Calculated properties

PbHS [P21/c] / HSE06 hybrid DFT / calculated direct band gap 2.42 eV / calculated Eg (with SOC) 1.96 eV / calculated min. direct gap (incl. SOC) 1.99 eV
RbCaYBr6 [P-31c] / HSE06 hybrid DFT / calculated direct band gap 5.82 eV / calculated Eg (with SOC) 5.71 eV
C10H28Cl4N4O4 [P-1] / HSE06 hybrid DFT / calculated direct band gap 7.06 eV / calculated Eg (with SOC) 7.00 eV
Cs2NaMnO4 [P2_1/m] / HSE06 hybrid DFT / calculated direct band gap 3.60 eV
Na4CdTeO6 [C2] / HSE06 hybrid DFT / calculated direct band gap 3.68 eV / calculated Eg (with SOC) 3.63 eV / calculated min. direct gap (incl. SOC) 3.67 eV
Ga4SnO7 [Pmn2_1] / GW (G0W0 from r2SCAN) / calculated direct band gap 5.29 eV / renormalisation factor Z at the valence-band maximum 0.78 / CBM quasiparticle weight Z 0.83 / calculated Eg (with SOC) 4.89 eV / calculated min. direct gap (incl. SOC) 5.28 eV
C14S4F8 [P2_1/c] / HSE06 hybrid DFT / calculated direct band gap 3.51 eV / calculated Eg (with SOC) 3.18 eV
BaYAuTeSe2 [Cmcm] / r2SCAN+rVV10 / calculated direct band gap 1.19 eV / calculated Eg (with SOC) 1.06 eV
Cs2RbTlCl4 [P2/m] / HSE06 hybrid DFT / calculated direct band gap 5.10 eV / calculated Eg (with SOC) 4.72 eV / calculated min. direct gap (incl. SOC) 4.85 eV
Ba2MgGe2O7 [P-421m] / HSE06 hybrid DFT / calculated direct band gap 5.65 eV / calculated Eg (with SOC) 5.51 eV
Mg3CrH8 [P2_12_12_1] / HSE06 hybrid DFT / calculated direct band gap 3.32 eV / calculated Eg (with SOC) 3.28 eV
alpha-AgGaO2 [R-3m] / HSE06 hybrid DFT / calculated direct band gap 3.42 eV / calculated Eg (with SOC) 2.01 eV; vs experiment: band gap = 2.38 eV (α, delafossite); AgGaO2 (β, cristobalite structure, Pna21): band gap = 2.18 eV
C2H3MnN9O [P2_1/c] / HSE06 hybrid DFT / calculated direct band gap 4.49 eV
TlIn2GaBr4 [P2/m] / HSE06 hybrid DFT / calculated direct band gap 1.77 eV / calculated Eg (with SOC) 1.67 eV / calculated min. direct gap (incl. SOC) 1.67 eV
MgCo5(P2O7)4 [P-1] / HSE06 hybrid DFT / calculated direct band gap 1.48 eV
LaAg(SO4)2 [P-1] / HSE06 hybrid DFT / calculated direct band gap 6.04 eV / calculated Eg (with SOC) 5.87 eV / calculated min. direct gap (incl. SOC) 5.94 eV